Computed values

We ran rev-vdW-DF2 on CH3N(CH3)CH2CHN(CH)CH3 adsorbed on Al/Co-terminated CoAl(110) and found that its shortest bond from adsorbate C to surface Co is 1.84 Å, its shortest bond from adsorbate N to surface Al is 2.19 Å, its longest C-N bond length within the adsorbate is 1.49 Å and its C-C bond length within the adsorbate is 1.54 Å.